When Na2Te (space group P63/mmc, No. 194) is calculated with DFT-HSE06, the theoretical band gap E_g is 1.67 eV.
When MnTaO2S2 (space group Pm, No. 6) (at p = 8 GPa) is calculated with DFT-PBEsol, the theoretical band gap E_g is 0.00 eV.